Simulation summary

Compound	Space group	Theory	DOS near EF (about ±0.2 eV) [states/eV per atom]	⟨vF⟩ [10⁵ m/s]	Voigt–Reuss–Hill shear modulus [GPa]	E_VRH [GPa]	Second-order elastic constant C11 [GPa]	Second-order elastic constant C12 [GPa]
MoMnFeGa	F4̄3m	GGA-PBEsol	0.324	2.615	115.9	302.2	393.3	189.1